Calculated properties

At the r2SCAN meta-GGA level, Ti<sub>5</sub>TaSn<sub>2</sub> in P-4m2, no. 115 shows an optical absorption per unit volume of a small spherical particle in water between 400 and 700 nm of 15 μm²/μm³ and an optical absorption per unit volume of a small spherical particle in water between 700 and 1350 nm of 4.5 μm²/μm³.